formula; space group; system; method; result; experiment
xenotime-type lutetium phosphate; -; uniaxial strain ε = -3% along [001]; r2SCAN+D4; "strain-induced change in total energy 11.66 meV atom⁻¹; longitudinal stress in uniaxial tension (+) or compression (−) -11.18 GPa"; -
platinum(II) sulfide; P42/mmc, no. 131; at 6 gigapascals; HSEsol; computed VBM–CBM gap 1.55 eV; PtS (tetragonal, B17, P42/mmc) at ambient pressure: optical gap = 0.8 eV (polycrystal)